Calculated properties

[HSE06, as a correction to r2SCAN+rVV10] Al3CsSb2Te2(001) (P42/mmc, tetragonal): ionisation potential at the HSE06 level = 1.91 eV, electron affinity χ of the lowest-energy surface calculated with HSE06 = 0.22 eV
[HSE06, as a correction to r2SCAN+rVV10] CuLiNaRbTe2(114) (P4mm, tetragonal) (remark: from the mean of two faces 0.3 eV apart; a learned potential puts a cut that couldn't be used 0.14 J/m² lower): ionisation potential at the HSE06 level = 3.55 eV, electron affinity χ of the lowest-energy surface calculated with HSE06 = 1.64 eV
[HSE06, as a correction to r2SCAN+rVV10] Cd(OH)F (cadmium hydroxyfluoride) (P212121, orthorhombic), (010) slab, against: Si (remark: edges about 1.0 eV higher on a face of like energy): ionisation potential at the HSE06 level = 8.16 eV, EA (HSE06) = 4.34 eV
[HSE06, as a correction to r2SCAN] TaScSr2Si2O10(110) (P-1, triclinic), against: GaN: ionisation potential at the HSE06 level = 7.64 eV, EA (HSE06) = 2.08 eV
[HSE06, as a correction to r2SCAN+rVV10] Cs3LiAg2TeS2 (P21/m), (001) surface: ionisation potential at the HSE06 level = 1.68 eV, electron affinity χ of the lowest-energy surface calculated with HSE06 = -0.39 eV
[HSE06, with the vacuum from r2SCAN+rVV10] Ag3VO4 (I-42m), (110) surface: ionisation potential at the HSE06 level = 7.15 eV, electron affinity χ of the lowest-energy surface calculated with HSE06 = 5.17 eV
[HSE06, as a correction to r2SCAN+rVV10] Ga4Mg2O2S5Cl2(0001) (P-3m1, trigonal), against: water: ionisation potential at the HSE06 level = 9.15 eV, EA (HSE06) = 7.46 eV
[HSE06, as a correction to r2SCAN+rVV10] CaAl2S4 (P-3m1), (0001) surface: ionisation potential at the HSE06 level = 6.00 eV, EA (HSE06) = 3.27 eV
[HSE06, as a correction to r2SCAN+rVV10] VTi2GaO8(001) (Cmce, orthorhombic), against: Si: ionisation potential at the HSE06 level = 8.36 eV, EA (HSE06) = 5.93 eV
[HSE06, as a correction to r2SCAN+rVV10] CaSnF6 (P-31c), (10-10) surface: ionisation potential at the HSE06 level = 11.27 eV, EA (HSE06) = 3.19 eV
[HSE06, as a correction to r2SCAN+rVV10] Cu2LuDyO4(001) (P2/m, monoclinic) (remark: 4f levels left out): ionisation potential at the HSE06 level = 5.48 eV, EA (HSE06) = 1.64 eV
[HSE06, as a correction to r2SCAN+rVV10] AlP (aluminum phosphide) (Pbam, orthorhombic), (010) slab, against: water: ionisation potential at the HSE06 level = 6.15 eV, EA (HSE06) = 3.54 eV